First-principles data

* clean nickel (111) surface, ordered monolayer of the amine C18H39N (R-NH2 → RNH2*, R = octadecyl), 2-molecule cell, 5.5 molecules/nm²: r2SCAN+rVV10 on rev-vdW-DF2 geometries (remark: not checked against measurements; uncertain by about 0.2 μB) change in the ferromagnetic slab's spin moment on coating -0.4 μB per molecule
* Si dangling bond (backed by one Ge, one O and one Si) near the interface of HfO2/SiO2 on Si0.75Ge0.25(001) strained to Si, 0.6 Å into the Si0.75Ge0.25 from interface 1, the upper (001) face of Si0.75Ge0.25 against SiO2, total charge 0, reaction: Si-F → bare Si + F in a nearby bond: DFT (r2SCAN) (remark: one path at one site in one model; the bonds that change differ from those named; not checked against measurements) reaction energy (final less initial state) 2.29 eV
* amorphous phase of Si2N2O, reaction Si-O + H2S → Si-SH + H-O of one molecule with one Si-O bond, minimum from a search over such bonds: r2SCAN on r2SCAN+rVV10 geometries (remark: the same calculation in r2SCAN+rVV10 missed its lab check on reaction energies; a learned potential made the glass; the attacked bond doesn't fully break) reaction energy (from the free gas and the empty glass, negative if favourable) 0.40 eV
* ZrO2 (Pca2₁) doped with Sn at 6.25% of the cation sublattice, (111) film with ε_xx = ε_yy = +2% in the film plane, one Zr30Sn2O64 SQS supercell, all polar units switched together via the tetragonal phase: DFT (r2SCAN) (remark: the same calculation in r2SCAN+rVV10 missed its lab check; real films switch at far lower fields) intrinsic coercive field from the path's steepest slope (forward) 7.0 MV/cm, intrinsic coercive field from the path's steepest slope (backward) 6.5 MV/cm
* ordered Hf0.5Zr0.5O2 (Pc), Zr-site Y next to O-site F, polar orthorhombic phase, Hf and Zr in alternate (001) planes, charge 0, on the O site with 2 Zr at 2.04 to 2.16 Å and 1 Hf at 2.13 Å, atom: F with 1 Hf at 2.17 Å, 1 Y at 2.20 Å, 1 Zr at 2.26 Å and 6 O at 2.41 to 2.79 Å, part of the defect: DFT (r2SCAN) Bader charge of F (ground state) -0.81 e
* adsorbate-free amorphous HfO2, reaction HfCl4 → HfCl3* + Cl* (dissociative adsorption), cell area 1.19 nm²: rev-vdW-DF2//r2SCAN+rVV10 (remark: not checked against measurements; includes a rearrangement of the surface; one patch of a glass that a learned potential made) adsorption energy before reaction (negative if bound) -3.01 eV
* gaseous Nb(O)H(OiPr)2⁺, doublet, rearranged, cation of: hydridodiisopropoxooxoniobium: ωB97X-D3(BJ) Hirshfeld charge on the Nb atom 1.03 e, Hirshfeld spin population on the Nb atom 0.97
* Hg(C2HO4)(H2O)5+ = Hg(C2O4)(H2O)3 + 2 H2O + H+ (aqueous), ligand, in any protonation state: oxalate: PBE0-D3(BJ)/SMD//B3LYP-D4 with 12 explicit outer waters (remark: the same calculation in ωB97M-V/SMD missed its lab check; the method's mean absolute error on like measurements is 2.2 log units) pKa at 25 °C -1.5
* the reaction Ir(hfac)(CO)2* → Ir(CO)2* + hfac* on Ir(111) precovered with 5.6 CO per nm², 1.61 nm² cell, hfac: hexafluoroacetylacetonate: rev-vdW-DF2 (remark: this method missed its lab check on clean surfaces' barriers; DFT didn't follow the whole path; the clean surface's value is doubtful) energy of the transition state less that on the clean surface, both relative to the gas 1.11 eV
* the reaction N(CH3)2* → CH3NCH2* + H* on Si-terminated Mo3Si(110) precovered with 14.8 N per nm², 1.35 nm² cell: optB88-vdW//rev-vdW-DF2 (remark: the same calculation in rev-vdW-DF2 missed its lab check on clean surfaces' barriers; the layer has a lower arrangement that the search missed; the surface itself rearranges; counts from the reactant's rearranged layer; may include a further rebuilding of the surface) energy of the transition state less that on the clean surface, both relative to the gas -1.12 eV
* the second transition state in the aqueous cleavage of the Zn-O bond of Zn(OH)(H2O)2-OZn(OH)(H2O)2 (a cluster model of an oxide of In, Ga, Zn or Sn, such as IGZO or ITO) by HF2⁻, 3 further explicit waters, etchant at 1 mol/L, a path on which the metal first binds the new group; at this point: Zn-F forms: ωB97M-V/SMD//B3LYP-D4 Zn-O Wiberg bond order (bond to the leaving group) 0.20, intrinsic atomic orbital charge on the central Zn 1.56 e, intrinsic atomic orbital charge on the leaving O -1.15 e, Zn-F Wiberg bond order (forming bond) 0.05
* substitutional platinum on an zirconium site in a-Zr41Si11N48, averaged over sites: DFT (r2SCAN) (remark: a learned potential made the glass) Bader charge of Pt -0.53 e, Bader volume of Pt 22.6 Å³, magnetic moment of Pt 0 μB, distance from Pt to its nearest atom 2.15 Å
* aluminum nitride, Al-site Hf next to N-site C, ground-state structure at each charge state q: DD-r2SCAN (remark: not checked against measurements) lowest principal value of the elastic dipole (positive if it expands the crystal) (charge +1, Fermi level at the valence band top) 13.2 eV, middle principal value of the elastic dipole (positive if it expands the crystal) (charge +1, Fermi level at the valence band top) 16.0 eV, highest principal value of the elastic dipole (positive if it expands the crystal) (charge +1, Fermi level at the valence band top) 16.0 eV
* reaction Ru(Me-amd)2(CO)2* → Ru(Me-amd)(CO)2* + Me-amd* on Al-terminated RuAl(100) precovered with 2.5 CH3 per nm², 1.61 nm² cell, Me-amd: N,N'-dimethylacetamidinate: rev-vdW-DF2 (remark: the barrier may be far too high, as the path may not begin at the reactant's lowest pose; DFT didn't follow the whole path) Ru-N distance in the transition state (breaking bond) 2.19 Å, magnitude of the transition state's imaginary frequency (rigid slab) 96 cm-1, net Bader charge on the adsorbate in the transition state -1.90 e, zero-point correction to the forward barrier -0.08 eV
* 3C-silicon carbide, C vacancy next to Si-site P, 3C polytype, charge 0, spin 1/2, about Cs symmetry, nucleus: Si with 3 C at 1.88 to 1.98 Å, 3.03 Å from the atom with the most spin, mean of 2 alike: hybrid DFT (HSE06) (remark: the isotropic part lacks core polarization) isotropic ²⁹Si hyperfine coupling a -24.3 MHz, axial ²⁹Si hyperfine coupling b (A∥ = a + 2b) -6.71 MHz
* reaction Si2Cl6* → 2 SiCl3* on Si-terminated tetragonal MoSi2(112) precovered with 2.4 (CH3)3CN per nm², supercell area of 1.65 nm²: harmonic transition-state theory on optB88-vdW//rev-vdW-DF2 (remark: the same calculation in rev-vdW-DF2 missed its lab check on clean surfaces' barriers; only an estimate, as no saddle converged; may be too fast, as any rise to the separated fragments isn't counted) log10 of the forward rate constant in s⁻¹ (200 °C) -0.1, log10 of the forward rate constant in s⁻¹ (300 °C) 2.4, log10 of the forward rate constant in s⁻¹ (400 °C) 4.2, log10 of the reaction probability per collision from the gas (300 °C, if the layer doesn't block it) -8.5
* amorphous In-Ga oxide (In:Ga = 2:1), O atom (bonded to 2 In and 1 Ga; to 3 In and 1 Ga without the defect; 3.60 Å from the defect) at interstitial H (charge -1; as a hydroxyl; nearest metals In at 2.5 Å, Ga at 2.6 Å, In at 2.6 Å, In at 2.7 Å and In at 3.3 Å): HSE06 on r2SCAN geometries (remark: such values missed their lab check; a learned potential made the glass; metals trap two of the electrons, and in HSE06 such forms are almost never as stable as charge +1) quadrupole coupling C_Q of ¹⁷O 4.52 MHz
* reaction Al(C2H5)(CH3O)* → Al(CH3O)* + C2H5* on Al-terminated D0₂₃-ZrAl3(110): RPBE//rev-vdW-DF2 activation barrier from the adsorbed reactant 0.91 eV
* SiO2 on (001) silicon, Si dangling bond (backed by three Si, a centre of the Pb family) near the interface, 0.9 Å into the Si from interface 1, total charge 0, reaction: Si-H + H2O → Si-OH + H2: HISS (remark: one path at one site in one model; not checked against measurements) reverse barrier 2.14 eV
* the gas-phase protolysis Mo(NH2)2F4 + NH3 → Mo(NH2)3F3 + HF: transition-state theory with Eckart tunneling on ωB97M-V//ωB97X-D3(BJ) (remark: this method missed its lab check on rates) log10 of the rate constant in cm³ molecule⁻¹ s⁻¹ (100 °C, high-pressure limit) -21.5, log10 of the rate constant in cm³ molecule⁻¹ s⁻¹ (200 °C, high-pressure limit) -19.9, log10 of the rate constant in cm³ molecule⁻¹ s⁻¹ (300 °C, high-pressure limit) -18.8, log10 of the rate constant in cm³ molecule⁻¹ s⁻¹ (400 °C, high-pressure limit) -18.0
* hydrogen at a Σ7 (321)[-111] symmetrical tilt grain boundary in body-centered cubic tungsten, interstitial impurity, 1.06 impurity atoms per nm²: DFT (r2SCAN) shortest H-W distance 1.91 Å, Bader charge of the H solute -0.49 e, expansion normal to the boundary, relative to the clean one 0.02 Å
* amorphous Ga-Zn oxide (Ga:Zn = 1:2), O atom (bonded to 1 Ga and 3 Zn; 3.90 Å from the defect) at an O vacancy holding one H (charge -1; as H on metal; the missing O was bonded to 1 Ga and 3 Zn; nearest metals Zn at 1.7 Å, Ga at 1.9 Å, Zn at 1.9 Å, Zn at 2.0 Å and Zn at 3.5 Å): DFT (r2SCAN) (remark: such values missed their lab check; a learned potential made the glass; it may ionize in a larger cell; metals trap two of the electrons, and in HSE06 such forms are almost never as stable as charge +1) quadrupole coupling C_Q of ¹⁷O 2.80 MHz, field-gradient asymmetry η 0.59
* free monolayer of h-BN, recoil ejection of N from the surface, initial kinetic energy 20.71 eV on the highest N atom (N-B bonds to the surface: 3), velocity 25° from the outward normal at a random open azimuth, 4.06 nm² cell, 0 K, one trajectory: r2SCAN molecular dynamics kinetic energy of the N along the normal (at 39.62 fs) 1.86 eV, kinetic energy of the N along the normal (at 49.08 fs) 1.57 eV
* indium gallium zinc oxide (R3m), In-site B, charge state +3, 1 unpaired e⁻, B relaxed off-site, ordered model: DFT (PBEsol) distance from B to O (the 5th nearest O among the neighbors of B and of its starting site) 2.47 Å, stretching force constant between B and O (the 5th nearest O among the neighbors of B and of its starting site) 2.8 eV/Å², distance from B to O (the 6th nearest O among the neighbors of B and of its starting site) 3.01 Å, stretching force constant between B and O (the 6th nearest O among the neighbors of B and of its starting site) 0.1 eV/Å²
* low-cristobalite SiO2(101) (single-silanol coverage: 4.9 nm⁻²), band of the Si-O stretch of OH bonded to Si (mixed with the motion of the slab's own bonds; bend of OH bonded to Si; 5 modes per cell) at the reacting site before the step Hf-O-H* + TiCl4 → Hf-O-TiCl3* + HCl (earlier: HfCl4 binds at O-H and loses Cl as HCl, then H2O replaces the grafted group's Cl with OH, releasing HCl (three times)), 1.6 nm² surface cell: r2SCAN+rVV10 (remark: such values missed their lab check in r2SCAN+rVV10) harmonic wavenumber of the band's lowest mode 913 cm-1, harmonic wavenumber of the band's highest mode 979 cm-1, harmonic wavenumber (as seen by a field normal to the surface) 939 cm-1, harmonic wavenumber (as seen by a field parallel to the surface) 945 cm-1
* the aqueous cleavage of the Si-O bond of Si(OH)2F-OSiH3 (a cluster model of SiO2) by water, 1 further explicit water, in pure water, associative path: r2SCAN-D4/SMD//B3LYP-D4 (remark: this method missed its lab check; in ωB97M-V/SMD it lies below a neighboring minimum, so is no barrier from that side) Gibbs energy of the third transition state relative to the separated reactants (Si-O breaks, 25 °C) 47.8 kJ/mol
* gallium nitride, Ga-site K, charge state -1, total spin 1/2, point group approx. Cs: DD-PBE0 on HSE06 geometries net spin on all the Ga atoms -0.01 electrons, net spin on all the K atoms 0.04 electrons, net spin on all the N atoms 0.97 electrons
* initially unpassivated GaAs(110) with oxygen adsorbed to an areal density of 2.2 atoms/nm², 1.35 nm² supercell: r2SCAN+rVV10 (remark: a rebuilt layer, which a real surface needn't reach) mean Bader charge before the modification (surface Ga bonded to 2 O of the added atoms) 0.68 e, mean Bader charge after the modification (surface Ga bonded to 2 O of the added atoms) 1.28 e, mean length of the intact back bonds to As before the modification (surface Ga bonded to 2 O of the added atoms) 2.415 Å, mean length of the intact back bonds to As after the modification (surface Ga bonded to 2 O of the added atoms) 2.492 Å
* bare Pd(111) surface, C atom (in C2H5; bonded to 3 H and C) of the adsorbed product of the step ZnEt2 → ZnEt* + Et*, coverage 0.95 × 10¹⁴ cm⁻²: PBEsol ΔSCF on r2SCAN+rVV10 geometries (remark: not checked against measurements; the product may have lower forms) core-level C 1s binding-energy shift (relative to C bonded to 3 H and C in gaseous ZnEt2, after adding the adsorbate-free surface's work function) -1.26 eV
* oxygen vacancy close to the interface between amorphous Al2O3 and (-201) β-Ga2O3, within a-Al2O3, 3.7 Å beyond interface 1, first shell of 3 Al: TASK (remark: one site in one model; a metastable level in HSE06; a lower structure may be missing; the same calculation in HSE06 missed its lab check) transition level above valence band of β-Ga2O3 (+2/+1) 3.79 eV
* amorphous mixed oxide of indium, gallium and zinc in the atomic proportions 2:3:1, metal atom (of those within 4 Å) whose 1s level changes most at interstitial H (charge +1): r2SCAN ΔSCF (remark: not checked against measurements; a learned potential made the glass; some sites aren't minima in HSE06; some sites include a lasting rearrangement of the glass) scatter (1σ) of the core-level In 3d binding-energy shift (over 12 sites where that is In) 0.20 eV
* gas-phase reaction HN(CH3)2 + SiCl(OSiH3)3 → HCl + Si(OSiH3)3(N(CH3)2), second reactant: a molecular model of a chloride; surface modeled: silica: transition-state theory with Eckart tunneling on ωB97M-V//ωB97X-D3(BJ) (remark: not checked against measurements; overstated, as the saddle lies below the reactants) log10 of the reaction probability per collision (100 °C, high-pressure limit) -8.4, log10 of the reaction probability per collision (200 °C, high-pressure limit) -8.1, log10 of the reaction probability per collision (300 °C, high-pressure limit) -7.9, log10 of the reaction probability per collision (400 °C, high-pressure limit) -7.7